According to DFT-PBEsol, triclinic TaNb2MoAs4 in P1, no. 1 has a density of states N(E) averaged over approximately E_F ± 0.4 eV of 0.387 states/eV per atom, a VRH shear modulus G of 102.0 GPa, an E_Hill of 258.8 GPa, a highest zone-center phonon frequency of the computed cell of 299.5 1/cm, a mixing enthalpy with respect to Pc NbMoAs2 and Pc TaNbAs2 of 1.247 meV atom⁻¹ and a polycrystalline Poisson's ratio ν (Hill average) of 0.269. According to DFT-r2SCAN, a titanium dopant on a scandium site in orthorhombic ScRhGe in Pnma, no. 62 (1 out of 8) has a density of states N(E) averaged over approximately E_F ± 0.4 eV of 0.472 states/eV per atom. According to rMS-RPBEl, an iridium dopant on a niobium site (site 1 of 3) in orthorhombic Nb5Si3 in Fmmm, no. 69 (1 out of 20) has a density of states N(E) averaged over approximately E_F ± 0.4 eV of 0.456 states/eV per atom. According to DFT-r2SCAN, a palladium dopant on a platinum site (next to 4 Cu and 8 Pt) in tetragonal WPt6Cu in P4/mmm, no. 123 (1 out of 24) has a density of states N(E) averaged over approximately E_F ± 0.4 eV of 0.668 states/eV per atom.